Calculated properties

Formula & Space group & Functional & Remark & Formation energy [eV/atom] \\
\hline
Zn$_{2}$HgTe$_{3}$ & C2, monoclinic & GGA-PBEsol & - & -0.21 \\
ordered MoSi$_{0.5}$Ge$_{1.5}$ & C2, monoclinic & HSE & doubtful: it includes the strain energy of another functional's geometry & -0.14 \\
Zn$_{3}$SSe$_{2}$ & Cc, monoclinic & PET-OMAD-S (machine-learned potential) & - & -0.72 \\
AcK$_{2}$SbSe$_{4}$ & P2/m, monoclinic & r²SCAN & - & -1.42 \\
V3WAl2C2 & P3m1 & PET-OMat-S (machine-learned potential) & - & -0.44 \\
Eu3Bi2 & P-3m1 & GGA-PBEsol & - & -0.85 \\
VGeP & I4mm, tetragonal & r²SCAN & - & -0.30 \\
CuRhIrTi & Pmmm, orthorhombic & HSE & doubtful: it includes the strain energy of another functional's geometry & -0.61 \\
YScSe2 & R-3m & r²SCAN & - & -1.92 \\
PbSnS$_{2}$ & Pm, monoclinic & r2SCAN+rVV10 & - & -0.65 \\
Al$_{4}$Ti$_{2}$Y & I4/mmm, tetragonal & mBEEF & - & -0.47 \\
InCuHgSiS4 & I-4 & HSE & - & -0.35 \\
Ni2SnPbO6 & R3 & r2SCAN+rVV10 & - & -1.34 \\
WTi$_{2}$Mg & P4/mmm, tetragonal & HSE & - & 0.07 \\
ordered HfSn$_{0.5}$Ge$_{0.5}$O$_{4}$ & Cmmm, orthorhombic & LDA & doubtful: it includes the strain energy of another functional's geometry & -2.93 \\
AuNb & P4/nmm, tetragonal & MS2 & - & -0.14 \\
AlGaTe$_{3}$ & Cc, monoclinic & HSE & - & -0.49 \\
MgCd4Te5 & I-4m2 & GGA-PBEsol & - & -0.46 \\
Sc$_{2}$CuLiTe$_{4}$ & I$\bar{4}$2m, tetragonal & r²SCAN & - & -0.98 \\
GaIn$_{2}$BSb$_{2}$P$_{2}$ & Pmm2, orthorhombic & r²SCAN & - & 0.00 \\
InVTa & Imma, orthorhombic & N12 & - & 0.24 \\
CaCu$_{2}$GeS$_{4}$ & I$\bar{4}$2m, tetragonal & r²SCAN & - & -0.89 \\
Ir4Ga3Zn & P4/mmm & r²SCAN & - & -0.43 \\
Hg$_{3}$Cd$_{3}$Se$_{2}$TeS$_{3}$ & Cm, monoclinic & MS1 & doubtful: it includes the strain energy of another functional's geometry & -0.35 \\